Computed values

Calculations on Br6 Cd1 Rb4 (R-3c, no. 167) with r2SCAN+rVV10 yield a Vzz(Cd) of -0.089 ×10²¹ V/m², a (Vxx − Vyy)/Vzz at the Cd site of 0.00, a Vzz(Br) of 13.9 ×10²¹ V/m², a (Vxx − Vyy)/Vzz at the Br site of 0.19, a magnitude of CQ(Br) of 103 MHz and a highest zero-field quadrupole resonance frequency of the Br nuclei of 52.0 MHz.
With r2SCAN meta-GGA, we obtain for B4 H16 Li1 Mg1 Rb1 (Aea2, no. 41) a Vzz(Rb) of 1.39 ×10²¹ V/m², a (Vxx − Vyy)/Vzz at the Rb site of 0.40, a magnitude of CQ(Rb) of 4.47 MHz, a highest zero-field quadrupole resonance frequency of the Rb nuclei of 2.29 MHz, a Vzz(Li) of -0.062 ×10²¹ V/m² and a (Vxx − Vyy)/Vzz at the Li site of 0.57.
Calculations on Na1 O14 P4 Rh2 (P-1, no. 2) with HSE06 hybrid DFT yield a calculated energy gap for one spin direction of 3.49 eV.
Calculations on La1 Y3 (Cmmm, no. 65) with r2SCAN meta-GGA yield a second-order elastic constant C44 of 36.3 GPa, a second-order elastic constant C55 of 11.5 GPa and a second-order elastic constant C66 of 33.2 GPa.
Calculations on C12H13O9Rb (P-1) with r2SCAN+rVV10 yield a 2p-projected electron count per O site in the occupied bands of 4.7 and an occupied O 2p band center relative to the valence band maximum of -3.90 eV.
Calculations on La2 O6 Pt1 Zn1 (R-3, no. 148) with HSE06 hybrid DFT yield a calculated energy band gap of 3.45 eV.
Calculations on LaZrSn (I4/mmm) with r2SCAN meta-GGA yield an interband ε2 at 0.5 eV of 23, an interband ε2 at 0.75 eV of 22, an interband ε2 at 1 eV of 20, an interband ε2 at 1.25 eV of 22, an interband ε2 at 1.5 eV of 19 and an interband ε2 at 2 eV of 15.
Calculations on Cu2 O2 Pu1 S2 Y1 (P4mm, no. 99) with r2SCAN meta-GGA yield a mean Bader charge on yttrium atoms of 2.17 e, a mean Bader charge on copper atoms of 0.43 e, a mean Bader charge on plutonium atoms of 1.99 e, a mean Bader charge on oxygen atoms of -1.35 e and a mean Bader charge on sulfur atoms of -1.15 e.
With r2SCAN meta-GGA, we obtain for As1 La2 Pd2 Si1 (P-6m2, no. 187) an optical dielectric constant (real part, 633 nm) of -0.55 and an imaginary part of the dielectric function at 633 nm of 12.
Calculations on Ga2GeSe (I-42d) with r2SCAN meta-GGA yield a second-order elastic constant C11 of 91.2 GPa, a second-order elastic constant C12 of 45.6 GPa, a second-order elastic constant C13 of 41.8 GPa, a second-order elastic constant C33 of 95.5 GPa, a second-order elastic constant C44 of 44.7 GPa and a second-order elastic constant C66 of 47.8 GPa.
With r2SCAN+rVV10 shifted to the HSE06 gap, we obtain for ordered Mg0.75Cd0.25Po (P-43m, no. 215) a static index of refraction (electronic only) of 2.65, an electronic contribution to the dielectric constant of 7.01, a RI at 589 nm of 2.96, a direct absorption edge (α = 1 μm⁻¹) of 1.46 eV, a calculated E_onset − Eg of 0.03 eV and a direct absorption edge (α = 10 μm⁻¹) of 2.59 eV.
Calculations on F5 Ga1 In2 (I4mm, no. 107) with r2SCAN+rVV10 yield a second-order elastic constant C11 of 21.7 GPa, a second-order elastic constant C12 of 14.4 GPa, a second-order elastic constant C13 of 12.5 GPa, a second-order elastic constant C33 of 19.8 GPa, a second-order elastic constant C44 of 4.4 GPa and a second-order elastic constant C66 of 3.5 GPa.
Calculations on Al1 Cu2 O7 Sr2 Y1 (Ima2, no. 46) with r2SCAN+U yield an enthalpy of formation of -2.66 eV per atom.
With r2SCAN meta-GGA, we obtain for Bi2 Ti6 Zn1 (P-62m, no. 189) a 3d-projected electron count per Ti site in the occupied bands of 3.0, a band center ε_3d − EF of occupied Ti states of -1.20 eV, a 3d-projected electron count per Zn site in the occupied bands of 9.9, a band center ε_3d − EF of occupied Zn states of -7.26 eV, a 6s-projected electron count per Bi site in the occupied bands of 1.6 and a band center ε_6s − EF of occupied Bi states of -11.88 eV.
With r2SCAN+U, we obtain for Fe1 O9 Sb2 Sr3 (C2/m, no. 12) a N(EF) with SOC of 0.06 per eV per atom.
With r2SCAN meta-GGA, we obtain for Ge1 Rh1 Zr4 (I422, no. 97) a mean Bader charge on zirconium atoms of 0.84 e, a mean Bader charge on rhodium atoms of -1.79 e and a mean Bader charge on germanium atoms of -1.59 e.
With r2SCAN meta-GGA, we obtain for RuBiAsO (P4/nmm) a 4d-projected electron count per Ru site in the occupied bands of 7.5, a band center ε_4d − EF of occupied Ru states of -2.28 eV, a 6s-projected electron count per Bi site in the occupied bands of 1.8, a band center ε_6s − EF of occupied Bi states of -10.65 eV, a 6p-projected electron count per Bi site in the occupied bands of 1.6 and a band center ε_6p − EF of occupied Bi states of -5.21 eV.
Calculations on Fr2Mn3Cl8 (C2/m) with HSE06 hybrid DFT yield a calculated energy band gap of 4.57 eV.
Calculations on C22H34N2Ni2O20 (P-1) with r2SCAN+rVV10 shifted to the HSE06 gap yield a refractive index at 589 nm for light polarized at 27° to a of 1.50, a real part of the refractive index at 589 nm with the electric field 25° off the b axis of 1.77 and a RI at 589 nm (25° from the c axis) of 1.78.
With r2SCAN+rVV10, we obtain for Be1 Br5 Cs3 (I4/mcm, no. 140) a hull distance of 3 meV atom⁻¹, a cohesive energy (E_coh) of 3.33 eV per atom and a mass density of 4.11 g/cm³.
With r2SCAN+U, we obtain for Ni2 O9 V4 (Cc, no. 9) an E_VBM − E_VBM(opposite spin) of 1.41 eV and a spin splitting between the conduction band edges of 0.96 eV.
Calculations on In1 Pd3 Pt3 (P63/m, no. 176) with r2SCAN meta-GGA yield a 4d-projected electron count per Pd site in the occupied bands of 9.3, a band center ε_4d − EF of occupied Pd states of -2.54 eV, a 5d-projected electron count per Pt site in the occupied bands of 9.0, a band center ε_5d − EF of occupied Pt states of -2.86 eV, a 5s-projected electron count per In site in the occupied bands of 1.1 and a band center ε_5s − EF of occupied In states of -6.82 eV.
Calculations on C8H6CdClN3O3S (P21) with r2SCAN+rVV10 yield a second-order elastic constant C46 of 0.4 GPa.
Calculations on Au1 S1 Y2 (Cmcm, no. 63) with r2SCAN meta-GGA yield an Y 4d partial density of states at the Fermi level per eV per Y atom of 0.70, an Au 5d partial density of states at the Fermi level per eV per Au atom of 0.065 and a S 3p partial density of states at the Fermi level per eV per S atom of 0.051.
Calculations on La6S5 (C2/m) with r2SCAN+rVV10 yield an interband ε2 at 3 eV of 3.8 and an interband ε2 at 5 eV of 2.9.
With r2SCAN meta-GGA, we obtain for Mo1 Pd1 Ti2 (P4/mmm, no. 123) a V/N of 15.6 Å³/atom.
With r2SCAN+U, we obtain for Cr1 O8 P2 Sr1 (P-1, no. 2) a Vzz(Sr) of -4.16 ×10²¹ V/m², a (Vxx − Vyy)/Vzz at the Sr site of 0.80, a magnitude of CQ(Sr) of 30.7 MHz, a highest zero-field quadrupole resonance frequency of the Sr nuclei of 4.84 MHz, a Vzz(Cr) of 6.91 ×10²¹ V/m² and a (Vxx − Vyy)/Vzz at the Cr site of 0.41.
With r2SCAN meta-GGA, we obtain for BaAgAu2Ga2 (P-3m1) a 4s-projected electron count per Ga site in the occupied bands of 1.5, a band center ε_4s − EF of occupied Ga states of -6.23 eV, a 4p-projected electron count per Ga site in the occupied bands of 2.6 and a band center ε_4p − EF of occupied Ga states of -2.98 eV.
With r2SCAN+rVV10, we obtain for Ni5 S2 Sn1 (I4/mmm, no. 139) a L* of 80, an a* (CIELAB colour) of 2, a CIE 1976 b* coordinate of 0.00 and a CIELAB chroma C* of 2.
With r2SCAN meta-GGA, we obtain for Ba3 H1 O8 P1 Si1 (C2, no. 5) a H–O nearest-neighbor distance of 0.99 Å, a P–O nearest-neighbor distance of 1.54 Å, a Si–O nearest-neighbor distance of 1.61 Å and a Ba–O nearest-neighbor distance of 2.67 Å.
Calculations on Ca2 O4 Rh1 (I41/acd, no. 142) with r2SCAN meta-GGA yield a μ_Rh of 0.52 μB.
With r2SCAN+rVV10, we obtain for C22H18CuLu2N2O18 (P-1, no. 2) a second-order elastic constant C11 of 37.4 GPa, a second-order elastic constant C12 of 13.5 GPa, a second-order elastic constant C13 of 23.1 GPa, a second-order elastic constant C22 of 33.2 GPa, a second-order elastic constant C23 of 14.0 GPa and a second-order elastic constant C33 of 40.5 GPa.